[BLYP] (010) orthorhombic Si2C surface (space group C222_1), 7.3 Å film (remark: doubtful: the cells may differ in a second way, such as a distortion that only some of them made, so their differences needn't come from the stated change): work function = 4.23 eV
[DFT-PBE] PdAg3, (100) surface slab, about 10 Å thick, with Ni for the outermost Pd: work function = 4.43 eV
[DFT-PBEsol] β-Sn (space group I41/amd), (110) surface, 4.2 Å film: work function = 4.45 eV; vs measured: Sn (I41/amd): work function = 4.4 eV (clean surface in vacuum)
[DFT-r2SCAN] (110) monoclinic Th3B2C3 surface (space group P2/m), 10.4 Å film: work function = 2.54 eV
[DFT-r2SCAN] ordered NiGe0.5Si0.5, (001) surface slab, about 12 Å thick (on the ordered crystal's own axes), with Hf for the outermost Ge: work function = 3.41 eV
[DFT (LDA)] (10-10) hexagonal Nb2GaC surface (space group P6_3/mmc), 13.4 Å film: work function = 4.31 eV
[r²SCAN+rVV10] (11-20) trigonal TiMoC surface (space group P3m1), 4.5 Å film: work function = 3.59 eV
[PW91] (110) zinc-blende CoN surface, 9.0 Å film: work function = 5.13 eV